Simulation summary

NiZrF6 (R-3) by r2SCAN+U → ρ 3.82 g/cm3
HfCo3Be2 (P6/mmm) by DFT-r2SCAN → ρ 9.19 g/cm3, formation energy ΔE_cp relative to the most competing phases 51 meV/atom, cohesive energy 4.93 eV atom⁻¹, DOS at the Fermi level 0.91 per eV per atom
Cs2SF6 (P4mm) by DFT-r2SCAN → ρ 3.75 g/cm3, formation energy ΔE_cp relative to the most competing phases 65 meV/atom, cohesive energy 3.30 eV atom⁻¹
AgNiCrF6 (F-43m) by DFT-PBE → ρ 4.52 g/cm3, formation energy ΔE_cp relative to the most competing phases 34 meV/atom, cohesive energy 3.97 eV atom⁻¹